Calculated properties

tetragonal IrTi2 [No. 139] / r²SCAN / bulk modulus K 194 GPa
monoclinic Cl6CoRbY [No. 5] / r2SCAN+U+rVV10 / hole effective mass along the b axis 6.3 m₀ / hole mass 4° off the a-axis 8.3 m₀ / m* of holes at 4° from the normal to (001) 24 m₀
hexagonal FeNi3 [No. 187] / r²SCAN / bare conduction-electron plasma energy E_p 6.58 eV / smallest principal value of unscreened ħω_p 5.57 eV / position of the lowest plasmon resonance 9.83 eV / plasmonic figure of merit −ε′/ε″ at 633 nm 0.56 / solar absorptance α_s (opaque) 30 % / visible light transmittance of a 10 nm film 19 %
monoclinic AuSb2Sc [No. 8] / r²SCAN / bare conduction-electron plasma energy E_p 5.60 eV / smallest principal value of unscreened ħω_p 5.04 eV / position of the lowest plasmon resonance 15.30 eV / plasmonic figure of merit −ε′/ε″ at 633 nm 0.40 / solar absorptance α_s (opaque) 36 % / visible light transmittance of a 10 nm film 24 %